Computed values

compound  system  theory  remark  WF [eV]
TbLaTe6  sheet, +0.8% biaxial strain in its plane  PBEsol  -  5.0
PdTaVS6  2D sheet  HSE06  doubtful: this k-mesh is coarse for a metal  5.8